Formula  Symmetry  Case  Functional  avg. NN distance r_NN [Å]  Extent of the slab's atomic coordinates along the surface normal [Å]  min. internuclear distance [Å]
orthorhombic Fe3Co2  Fmmm, No. 69  (010) slab, 6.0 Å film  GGA-PBEsol  2.390  4.014  2.354
monoclinic Sc2TiSiO7  Cm, No. 8  (010) slab, 4.3 Å film  GGA-PBEsol  1.774  3.121  1.620